Simulation summary

Compound; Symmetry; Case; Method; Remark; Result
BaAgZn2Ga; No. 44; at 1 GPa; r2SCAN+SOC; -; mean atomic volume 22.2 Å³ per atom
ScSnSbTe4; R3m; -1% uniaxial strain along [0001]; SCAN+rVV10; -; "strain energy 0.570 meV per atom; σ_uniaxial (tensile > 0) -0.381 GPa"
MgSeO4; No. 82; -; GGA-PBEsol; -; effective mass of electrons 0.71 m_e
NaAg4Cl5; No. 139; -; r²SCAN; without LO-TO splitting; maximum zone-center phonon frequency (no LO-TO splitting) 198 1/cm